crystal; case; functional; remark; ¹¹⁵In C_Q [MHz]
a-InGaZnO4 (low density, 5.53 g/cc); In atom (bonded to 6 O at 2.09 to 2.59 Å), quenched, defect-free, sample ID 4; HSE06 on r2SCAN geometries; "such values missed their lab check, which had only other elements; a learned potential made the glass"; -199